{"compound": "Hf3InN", "space_group": "Cmcm, No. 63", "method": "DFT (PBEsol)", "N(E) within ~0.4 eV of E_F [states/eV per atom]": 0.501}
{"compound": "AgB2Ba2O6", "space_group": "C2/m, No. 12", "method": "HLE17", "N(E) within ~0.4 eV of E_F [states/eV per atom]": 0.135}
{"compound": "CuGa2Te4", "space_group": "I-42m, No. 121", "system": "neutral H at an interstitial site (H_i), 35-atom supercell", "method": "hybrid DFT (HSE06)", "N(E) within ~0.4 eV of E_F [states/eV per atom]": 0.329}
{"compound": "AlY2Zn", "space_group": "Fm-3m, No. 225", "system": "Ag replacing Zn (Ag_Zn), substitution level 1/8", "method": "DFT (PBEsol)", "N(E) within ~0.4 eV of E_F [states/eV per atom]": 0.675}
{"compound": "Zr3Rh2PdAlIn2", "space_group": "Amm2", "method": "DFT-LDA", "N(E) within ~0.4 eV of E_F [states/eV per atom]": 0.519}
{"compound": "IrNi5Rh2", "space_group": "I4/mmm, No. 139", "method": "BEEF-vdW", "N(E) within ~0.4 eV of E_F [states/eV per atom]": 1.619, "spin polarization near the Fermi level [%]": -23.83, "largest single-site spin moment (m_max) [Bohr magnetons]": 0.767}
{"compound": "Au3Cu", "space_group": "Cmmm, No. 65", "method": "DFT (r2SCAN)", "N(E) within ~0.4 eV of E_F [states/eV per atom]": 0.267}
{"compound": "TaS2 (tantalum disulfide)", "space_group": "R-3m, No. 166", "system": "Pt replacing Ta (Pt_Ta), doped with 25% platinum", "method": "HISS", "N(E) within ~0.4 eV of E_F [states/eV per atom]": 0.313}
{"compound": "AgCo4Se8", "space_group": "I-4m2, No. 119", "method": "DFT (r2SCAN)", "N(E) within ~0.4 eV of E_F [states/eV per atom]": 0.532}
{"compound": "Ti2VMoC4", "space_group": "R3m", "system": "Hf substituting for Ti (site 1 of 2), 1 in 8", "method": "DFT (r2SCAN)", "remark": "doubtful: the cells may differ in a second way, such as a distortion that only some of them made, so their differences needn't come from the stated change", "N(E) within ~0.4 eV of E_F [states/eV per atom]": 0.345}
{"compound": "AgSO4 (silver(II) sulfate)", "space_group": "I-4, No. 82", "method": "DFT (r2SCAN)", "N(E) within ~0.4 eV of E_F [states/eV per atom]": 0.401}
{"compound": "Al2CuTi3", "space_group": "P2/m, No. 10", "system": "Mn replacing Cu (Mn_Cu), substitution level 1/4", "method": "DFT (PBEsol)", "N(E) within ~0.4 eV of E_F [states/eV per atom]": 0.946}